First-principles data

Crystal; Symmetry; System; Functional; Surface energy γ [J/m^2]
LaY4Al5; P4/mmm; (110) surface, 10.2 Å film; PET-OMat-S (machine-learned potential); 0.98